{"formula": "reaction Ru(CH3C(CH)CHC(CH2)CH3)(dmpd)* → Ru(dmpd)* + CH3C(CH)CHC(CH2)CH3* on Ru(10-15)", "case": "dmpd: 2,4-dimethylpentadienyl", "xc": "harmonic transition-state theory on rev-vdW-DF2", "remark": "this method missed its lab check on barriers; the barrier may be far too high, as the path may not begin at the reactant's lowest pose", "log10 k_fwd (s⁻¹) at 200 °C": 1.9, "log10 k_fwd (s⁻¹) at 300 °C": 4.0, "log10 k_fwd (s⁻¹) at 400 °C": 5.5, "log10 of the backward rate constant in site⁻¹ s⁻¹ at 300 °C and unit coverages": -0.6}